Computed values

formula & symmetry & system & method & result \\
\hline
Cu1 Pt5 & Cmmm & - & vdW-DF2 & DOS within ~0.2 eV of E$_F$ 1.012 states/eV per atom \\
Y2TaCo2 & Immm & +3% biaxial strain in the (001) plane & DFT (PBEsol) & DOS within ~0.2 eV of E$_F$ 0.913 states/eV per atom; strain energy E$_s$ 21.29 meV atom⁻¹; mean in-plane normal stress in the tension-positive convention 5.780 GPa \\
Ga2 Pt1 Si1 Sr1 & I4mm & - & HLE17 & DOS within ~0.2 eV of E$_F$ 0.375 states/eV per atom \\
Hf2 Mo1 Se3 Te3 & P3m1 & - & DFT-LDA & DOS within ~0.2 eV of E$_F$ 0.337 states/eV per atom \\
Sr2TiIrO6 & C2/m, monoclinic & keeping the Sr2HfIrO6 lattice & r2SCAN meta-GGA & DOS within ~0.2 eV of E$_F$ 0.472 states/eV per atom; G$_{VRH}$ 75.01 GPa; VRH-averaged elastic modulus E 190.7 GPa; ν$_H$ 0.271; longitudinal sound velocity v$_l$ (polycrystalline) 6.031 km s⁻¹; polycrystalline transverse sound velocity 3.381 km s⁻¹ \\
As4 Mn1 Rh3 & Pm & - & HSE06 hybrid DFT & DOS within ~0.2 eV of E$_F$ 0.356 states/eV per atom; spin polarization near E$_F$ 6.85 %; maximum spin magnetic moment on a single atom 4.006 μ_B \\
Dy1 Ga3 In1 Ti2 & Fmm2 & +1.8% shear deformation between [001] and [010] & DFT (PBEsol) & DOS within ~0.2 eV of E$_F$ 1.770 states/eV per atom; spin polarization near E$_F$ -54.23 %; maximum spin magnetic moment on a single atom 4.711 μ_B; σ$_{shear}$ 0.602 GPa \\
NbCu2Al & Fm-3m & - & DFT (PBEsol) & DOS within ~0.2 eV of E$_F$ 0.733 states/eV per atom; mean Fermi velocity ⟨v$_F$⟩ 2.966 10⁵ m/s; G$_{VRH}$ 42.33 GPa; VRH-averaged elastic modulus E 117.0 GPa; elastic constant C$_{11}$ 189.7 GPa; elastic constant C$_{12}$ 154.1 GPa \\
Ti3S4SeTe & P3m1 & at 4 GPa & HSE06+D3(BJ) & DOS within ~0.2 eV of E$_F$ 0.210 states/eV per atom \\
potarite (PdHg) & - & +1.5% shear deformation between [100] and [001] & rSCAN & DOS within ~0.2 eV of E$_F$ 0.262 states/eV per atom; mean Fermi velocity ⟨v$_F$⟩ 10.20 10⁵ m/s \\
Ga1 Ge3 Ir4 La2 & P$\bar{4}$m2 & keeping the La$_2$Ir$_4$GaSi$_3$ lattice & DFT (PBEsol) & DOS within ~0.2 eV of E$_F$ 0.593 states/eV per atom \\
Ag8 Ni1 & I4/mmm & - & PBEsol+SOC & DOS within ~0.2 eV of E$_F$ 0.338 states/eV per atom \\